Crystal  Space group  System  Functional  Remark  ΔV/V [%]
rhombohedral Cu$_{2}$PF  R$\bar{3}$m  at 4 GPa  GGA-PBEsol  -  -3.821
trigonal Ga$_{5}$AlSb$_{6}$  P3m1  at 3 GPa  r²SCAN  -  -4.811
L11 PtCu  R-3m  at 6 GPa  GGA-PBEsol  -  -2.432
trigonal Ge$_{2}$SbGaTe$_{5}$  P3m1  at 2 GPa  rev-vdW-DF2  -  -4.306
hexagonal MoNbSe$_{4}$  P$\bar{6}$m2  at 2 GPa  PBE+D3(BJ)  -  -3.577
rhombohedral Mn$_{3}$SnN  R$\bar{3}$m  at 16 GPa  GGA-PBE  -  -12.92
ZnAuAlO4  R3m  at 4 GPa  GGA-PBEsol  -  -2.084
tetragonal In$_{5}$AlP$_{6}$  P$\bar{4}$m2  at 1.5 GPa  GGA-PBEsol  -  -2.027
rhombohedral ordered Ge$_{0.5}$Sn$_{0.5}$N  R$\bar{3}$m  at 2.5 GPa  r²SCAN  -  -1.538
tetragonal Zr$_{2}$Ni  I4/mcm  at 2 GPa  GGA-PBEsol  -  -1.495
tetragonal Li$_{2}$TaSbO$_{6}$  P4/m  at 12 GPa  GGA-PBE  -  -6.625
trigonal Au$_{2}$AgIn$_{2}$  P3m1  at 4 GPa  PBE+D3(BJ)  -  -4.846
hexagonal Y$_{2}$MnFeO$_{6}$  P$\bar{6}$m2  at 16 GPa  GGA-PBEsol  not the ground state  -8.313
tetragonal CsLiCoF$_{4}$  P4/mmm  at 1.5 GPa  r²SCAN  -  -3.578
rhombohedral ordered Si$_{2.5}$Ge$_{0.5}$C$_{2}$  R3m  at 2.5 GPa  GGA-PBEsol  doubtful: the cell's symmetry or starting geometry may have kept it from a lower structure  1.501
trigonal LaScO$_{3}$  P3m1  at 4 GPa  r²SCAN  -  -3.034
In2SeS  P3m1  at 6 GPa  PBE+D3(BJ)  -  -12.56
trigonal Al$_{6}$P$_{5}$As  P3m1  at 1 GPa  GGA-PBEsol  -  -1.154
MoB2  P63/mmc  at 16 GPa  GGA-PBEsol  -  -4.561
tetragonal NbWO$_{5}$  I4mm  at 6 GPa  GGA-PBEsol  -  -4.159
GeSb2Te4  I-4m2  at 1 GPa  r²SCAN  -  -2.117
Sb2S2Te  I4/mmm  at 6 GPa  r²SCAN  -  -8.953
trigonal ordered In$_{0.5}$Al$_{0.5}$N  P3m1  at 3 GPa  GGA-PBE  -  -1.879
rhombohedral TiNb  R$\bar{3}$m  at 2.5 GPa  GGA-PBE  -  -1.761